Simulation summary

At the HSE06 level, Li5Sc2TaO8 (space group C2) shows an E_f of -2.85 eV/atom.
At the r²SCAN level, YHf2NbO8 (space group P2/c) shows an E_f of -3.56 eV/atom.
At the r²SCAN level, Nb3Re3Si2B (space group P-6) shows an E_f of -0.55 eV/atom.
At the r²SCAN+rVV10 level, TaSe2Br2 (space group C2/m) shows an E_f of -0.83 eV/atom.